First-principles data

compound, case, method, ¹³C isotropic hyperfine parameter a_iso [MHz], "dipolar part of the ¹³C hyperfine interaction, (A∥ − A_iso)/2 [MHz]", atomic spin population (Voronoi partitioning) [electrons]
cubic diamond (C), "S-S pair (S(C)–S(C)), charge -1, spin 1/2, about Cs symmetry, nucleus: C with 4 C at 1.54 to 1.56 Å, 3.97 Å from the atom with the most spin", DD-PBE0 on HSE06 geometries, 21.3, 1.82, 0.015